Computed values

Si, silver interstitial migration, path: the lowest for long-range travel, charge +1 by HSE06 hybrid DFT (remark: the same calculation in r2SCAN missed its lab check) -> migration volume ΔVm = ∂Em/∂P 3.4 Å^3, ∂Em/∂ε_biax in the (001) plane, tensile strain positive -26 meV/%, lower limit over orientations of the slope of hopping barrier versus tensile strain, uniaxial loading along [110] -31 meV/%, (∂Em/∂ε)_max over orientations, uniaxial stress along [110], tension positive 7 meV/%
first transition state in the aqueous oxidation of the Si-Ge bond of SiH(OH)2-GeH3 (a cluster model of SiGe) by HO2⁻, 3 further explicit waters, etchant at 1 mol/L, multistep oxidation; at this point: Si-O forms by B3LYP-D4/C-PCM -> internuclear distance of the scissile Si–Ge bond to the leaving group 2.395 Å, absolute value of the imaginary frequency 111 cm-1, internuclear distance of the nascent Si–O bond 2.346 Å, angle of the bond being formed to the leaving-group bond 79 degrees
zinc blende SiGe [F-43m, #216], yttrium on the silicon site (YSi), ordered-alloy cell, N↑ − N↓ equivalent to 0 μB with defect charge +1 and 1 μB with defect charge 0 by HSE06 hybrid DFT (remark: other motions may carry the capture; one vibration describes it poorly; such barriers missed their lab check, and real ones can be far lower) -> Marcus activation energy for electron capture by the defect in charge state +1 0.46 eV
low-density non-crystalline InGaZnO4 (mass density 5.24 g/cm³), O atom (bonded to 2 In and 2 Zn; 3.56 Å from the defect) at interstitial H (charge -1; as a hydroxyl; nearest metals Ga at 2.5 Å, In at 2.6 Å, In at 2.8 Å, In at 2.8 Å and In at 3.1 Å) by r2SCAN meta-GGA (remark: such values missed their lab check; a learned potential made the glass; metals trap two of the electrons, and in HSE06 such forms are almost never as stable as charge +1) -> ¹⁷O quadrupolar coupling constant C_Q 1.79 MHz, asymmetry parameter η of the electric field gradient tensor 0.48
Mo(N(CH3)2)4 adsorbed on Mo(110) precovered with 4.6 H per nm², simulation cell of 1.75 nm² in the surface plane by rev-vdW-DF2 -> minimum Mo-Mo bond length between adsorbate and surface 2.69 Å, minimum bond length from adsorbed-species nitrogen to surface molybdenum 2.18 Å, maximum Mo-N bond length within the adsorbate 2.17 Å, maximum C-N bond length within the adsorbate 1.48 Å
amorphous Al2O3 with 7.2 OH per nm², reaction [C6H6N]* + MoCp2H2 → H* + [C6H6N]MoH(C5H5)2 (MoCp2H2 = bis(cyclopentadienyl)dihydridomolybdenum) at a full inhibitor layer of aniline (bound by aniline + OH* → C6H6N* + H2O; 4.5 per nm²), less one molecule per cell,, 1.11 nm² cell by rev-vdW-DF2//r2SCAN+rVV10 (remark: not checked against measurements; from a constrained structure, not a true saddle; one patch of a glass that a learned potential made; the slab has a lower form) -> ETS − E(separated reactants) 2.43 eV, activation barrier relative to the adsorbed state 3.01 eV
splitting of an adsorbed C2H6 molecule into 2 CH3 adspecies on Al/Ir-terminated IrAl(110) by rev-vdW-DF2 (remark: not checked against measurements) -> reaction energy with each species adsorbed separately 0.34 eV
InP(100)-(2×2), ending in P dimers with one H each, etch step *In + *PH + HF(g) + H2O(g) → *In-F + *PH-H + H2O(g) (HF splitting its H-F bond over In and PH, with H2O as the proton's relay), 1.39 nm² cell by ωB97M-V//r2SCAN+rVV10 (remark: not checked against measurements) -> total adsorption energy of both molecules before reaction, negative if bound -0.98 eV, ΔE_rxn (separated reactants → separated products) -0.58 eV, reaction energy before product desorption, relative to the separated reactants -1.06 eV, desorption energy of the volatile product 0.48 eV